Simulation summary

crystal & symmetry & case & method & remark & result \\
\hline
(10-10) ScAuIn surface & No. 189 & 11.0 Å film & DFT-HSE06 & doubtful & density of states within about 0.2 eV of the Fermi level 0.503 states/eV per atom \\
Pb6Se2SBr6 & No. 12 & - & r2SCAN+rVV10 & - & mean electron mass 0.30 electron masses \\
(10-11) Sr6Pt2Au surface & No. 162 & 9.5 Å film & r2SCAN+rVV10 & - & surface energy 0.62 J/m² \\
Sc4BiAs2 & No. 11 & neutral point defect V_{Bi}, 28-atom cell & r2SCAN+D3(BJ) & - & density of states within about 0.4 eV of the Fermi level 0.664 states/eV per atom \\